r²SCAN+rVV10 run on triclinic C₄H₁₆Cl₂CuN₄O₈ (No. 2) finished: electron density-of-states effective mass = 12 m_0, effective density of states for electrons at T = 300 K = 1.1e+21 cm^-3, separation between the lowest conduction band and the next one of the same spin = 2.55 eV, energy offset to the CBM of the other spin channel = 2.57 eV, hole effective mass m_h* = 15 m_0, m*_DOS,h = 10 m_0
r2SCAN run on triclinic AgGeF₆ (No. 2) finished: hole effective mass m_h* at 25° from the (001) normal = 14 m_0, hole mass 3° off the a-axis = 37 m_0
r2SCAN run on monoclinic PdSr₂Si₂ (No. 12) finished: plasma frequency = 2.62 eV, Fermi velocity v_F (rms) = 3.38 ×10⁵ m/s, bulk resistivity × electron mean free path = 27.1 ×10⁻¹⁶ Ω m², lowest Drude plasma frequency = 1.05 eV, maximum Drude plasma frequency = 3.26 eV, product of bulk resistivity and mean free path (ρ_0λ) along the optimal axis = 19.4 ×10⁻¹⁶ Ω m²
r²SCAN+U run on double perovskite OsFeCa₂O₆ finished: average electron effective mass = 3.10 m_0
r²SCAN + SOC run on LiIrPbH6 (F-43m) finished: valence-band spin splitting = 40 meV, linear spin-splitting coefficient for holes = 0.14 eV Å, conduction-band spin splitting = 21 meV, spin-splitting parameter α of the conduction band = 0.41 eV Å
r²SCAN+rVV10 shifted to the HSE06 gap run on triclinic C₁₇H₁₅NO₄S (No. 2) finished: threshold energy for direct absorption of 1 per micrometer = 3.88 eV, computed blueshift of the absorption onset from the bandgap = 0.11 eV, threshold energy for direct absorption of 10 per micrometer = 4.25 eV, coefficient of direct absorption for 589 nm light = 0.00 per μm, limiting efficiency of a 0.5-micrometre-thick solar cell based on the direct absorption spectrum = 0.1 %
HSE06 run on Fe(H2PO4)2·2H2O (P21/c) finished: computed minimum direct band gap = 4.35 eV
r2SCAN run on monoclinic Sn₂ZnCa₈ (No. 12) finished: saturation magnetic polarisation J_s = 0.035 T, DOS spin polarization at E_F = 35 %
r²SCAN+U run on BaCuBe2F8 (C2/m) finished: average Bader volume per Ba atom = 24.6 Å3, average Bader volume per Cu atom = 8.7 Å3, average Bader volume per Be atom = 1.3 Å3, average Bader volume per F atom = 15.1 Å3
HSE06 run on tetragonal Eu₂Rb₂SbAs (No. 99) finished: computed minimum direct band gap = 1.49 eV
r2SCAN run on Ti5TaRu4 (P4/mmm) finished: volume per atom = 15.0 Å3/atom
r2SCAN run on tetragonal Ga₃Pt₄MnSr₂ (No. 115) finished: per-atom electron population of the occupied Ga(4p) states = 2.4, barycentre of the filled part of the Ga 4p band referenced to the Fermi energy = -3.35 eV
r2SCAN run on Y5ZrN6 (C2/m) finished: ρλ product along the least favorable axis = 29.0 ×10⁻¹⁶ Ω m²
r2SCAN run on hexagonal Pt₁₃Ni₂La₃ (No. 191) finished: E_f = -0.79 eV per atom
r2SCAN run on tetragonal InHfY₂N (No. 123) finished: per-atom electron population of the occupied Y(4d) states = 2.0, barycentre of the filled part of the Y 4d band referenced to the Fermi energy = -2.30 eV, per-atom electron population of the occupied Hf(5d) states = 2.7, barycentre of the filled part of the Hf 5d band referenced to the Fermi energy = -2.15 eV, per-atom electron population of the occupied In(5s) states = 1.1, barycentre of the filled part of the In 5s band referenced to the Fermi energy = -6.11 eV
r2SCAN run on orthorhombic Zn₆Mg₃Ba₂ (No. 65) finished: hyperbolic spectral bandwidth Δ(ħω) = 0.00 eV, avg. Im ε_inter for λ from 800 to 2500 nm = 42